When KZr2N3 (P-3m1) is calculated with HSE06 hybrid DFT, the calculated band gap is 2.7 eV.
When BeMoO<sub>4</sub> (beryllium molybdate) (No. 223) is calculated with G0W0 from r2SCAN, the calculated excess of the least direct gap over the band gap by G0W0, before the exciton is 0.00 eV.
We ran r2SCAN meta-GGA on As<sub>2</sub>CaNi<sub>2</sub> (No. 139) and found that its density is 6.25 g/cm³, its energy above competing phases is -20 meV/atom, its cohesive energy is 4.15 eV/atom and its states at Fermi level is 0.46 per eV per atom.
We ran r2SCAN meta-GGA on Mn3FeCo4 (P4/mmm) and found that its largest atomic moment is 3.13 μB, its magnetisation is 2.17 T, its size of the spin polarisation at Fermi level is 79 % and its lead of parallel spins over the best other order is 86 meV per magnetic atom.